sudovikovite (platinum diselenide), In_Pt defect, doped at 1 in 9, biaxially strained by +2.4% in the (0001) plane; PBE+D3(BJ); electronic density of states near the Fermi level (within about 0.4 eV) 0.322 states/eV per atom
Si₂CGe [P3m1], V_C⁰ defect (site 1 of 3), supercell of 36 atoms; LDA; electronic density of states near the Fermi level (within about 0.4 eV) 0.235 states/eV per atom
TlNi₂Li [P6₃/mmc], Ag_Li defect, 1/6 substitution; GGA-PBE; electronic density of states near the Fermi level (within about 0.4 eV) 0.724 states/eV per atom
NbZrN₂ [P3m1], Nb_Zr⁰ defect, supercell of 36 atoms; GGA-PBEsol; electronic density of states near the Fermi level (within about 0.4 eV) 0.361 states/eV per atom
CuSn₃O₄ [P4mm]; LDA; electronic density of states near the Fermi level (within about 0.4 eV) 0.204 states/eV per atom
α-PtTi, Zn_Pt defect, 1/16 substitution; r²SCAN; electronic density of states near the Fermi level (within about 0.4 eV) 0.882 states/eV per atom
PdSe2 [Pa-3], Te substituting for Se, 1 in 16; GGA-PBE; electronic density of states near the Fermi level (within about 0.4 eV) 0.576 states/eV per atom
Si5C3Ge2 [Cm]; PBE+D3(BJ); electronic density of states near the Fermi level (within about 0.4 eV) 0.173 states/eV per atom
Al₁₀MoNb [R3̄], Al_Mo⁰ defect, supercell of 48 atoms; GGA-PBE; electronic density of states near the Fermi level (within about 0.4 eV) 0.282 states/eV per atom
WC-type niobium nitride, V_N⁰ defect, supercell of 54 atoms; r²SCAN; electronic density of states near the Fermi level (within about 0.4 eV) 0.150 states/eV per atom
Ga₄Ba₇As₉ [Pmmn], V_As⁰ defect (site 5 of 5), supercell of 40 atoms; AM05; electronic density of states near the Fermi level (within about 0.4 eV) 0.106 states/eV per atom
Sn₂Li₅ [R3̄m], V_Li⁰ defect (next to 4 Li and 4 Sn), supercell of 28 atoms; GGA-PBE; electronic density of states near the Fermi level (within about 0.4 eV) 0.197 states/eV per atom
PtMg₂Li [R3̄m], Pd_Pt defect, 25% Pd-doped, under +2% (111) epitaxial strain; r²SCAN; electronic density of states near the Fermi level (within about 0.4 eV) 0.349 states/eV per atom
Nb₄TaN₅ [P6̄m2]; GGA-PBEsol; electronic density of states near the Fermi level (within about 0.4 eV) 0.119 states/eV per atom
Pt₃TeSe₅ [Cm], V_Pt⁰ defect (next to 6 Se), supercell of 27 atoms; r2SCAN+rVV10; electronic density of states near the Fermi level (within about 0.4 eV) 0.282 states/eV per atom
alpha-gold monoselenide, P_Se defect (site 1 of 2), 1/12 substitution; rVV10; electronic density of states near the Fermi level (within about 0.4 eV) 0.266 states/eV per atom
MoWTa₂N₄ [P6̄m2], V_Mo⁰ defect, supercell of 32 atoms; GGA-PBE; electronic density of states near the Fermi level (within about 0.4 eV) 0.366 states/eV per atom
AuBe5-type Cu₅Lu, V_Cu⁰ defect (16-fold site), supercell of 24 atoms; GGA-PBE; electronic density of states near the Fermi level (within about 0.4 eV) 0.468 states/eV per atom
NiPtGeSi [Pmn2₁], Ag_Pt defect, 1/8 substitution; GGA-PBEsol; electronic density of states near the Fermi level (within about 0.4 eV) 0.311 states/eV per atom
SnSi₃C₂Ge₂ [Pmm2], As_Ge defect (2-fold site), +3% biaxial strain in the (001) plane (indexed on the ordered cell), 1 in 8; GGA-PBEsol; electronic density of states near the Fermi level (within about 0.4 eV) 0.234 states/eV per atom
Zr2N [P42/mnm], Nb substituting for Zr, 12.5% Nb; GGA-PBEsol; electronic density of states near the Fermi level (within about 0.4 eV) 0.472 states/eV per atom
Sn₂ZnNa₆ [C2/m]; MS2; electronic density of states near the Fermi level (within about 0.4 eV) 0.145 states/eV per atom
Pd₁₂Co₂NiMn [I4/mmm]; r²SCAN; electronic density of states near the Fermi level (within about 0.4 eV) 0.932 states/eV per atom; electron spin polarization in an energy window around EF -44.84 %; maximum local spin moment 4.065 Bohr magnetons
chromium nitride (CrN) [I4/mmm]; BLYP; electronic density of states near the Fermi level (within about 0.4 eV) 0.546 states/eV per atom; maximum local spin moment 2.128 Bohr magnetons [measured: CrN (orthorhombic, Pnma): ordered moment 2.4 μB (for Cr)]